We ran r2SCAN+rVV10 on Cs2NbTeS2 in C2/m, monoclinic and found that its avg. Bader charge (Cs) is 0.81 e, its avg. Bader charge (Nb) is 1.57 e, its avg. Bader charge (Te) is -0.99 e and its avg. Bader charge (S) is -1.10 e.

We ran DFT-r2SCAN on CsAcO2 in P63/mmc, hexagonal and found that its avg. Bader charge (Cs) is 0.78 e, its avg. Bader charge (Ac) is 2.18 e and its avg. Bader charge (O) is -1.48 e.